DFT results

When F substituting for O (next to 1 Ti and 2 V) in TiVO4 in I41md (1 in 24) is calculated with hybrid DFT (HSE06), the density of states within about 0.4 eV of the Fermi energy is 0.033 states/eV per atom, the near-E<sub>F</sub> spin polarization is 99.89 %, the net magnetic moment of the simulation cell (spin only) is 7 μB and the highest spin moment of any atom is 1.441 μB.

When Zr6NiCl15 in Im-3m is calculated with DFT (PBEsol), the density of states within about 0.4 eV of the Fermi energy is 0.352 states/eV per atom.

When AlNiCoTa in F-43m is calculated with hybrid DFT (HSE06) (remark: doubtful: it includes the strain energy of another functional's geometry), the E<sub>f</sub> is -0.28 eV per atom.

When TaWMo4P6 in P1 is calculated with hybrid DFT (HSE06), the density of states within about 0.4 eV of the Fermi energy is 0.372 states/eV per atom.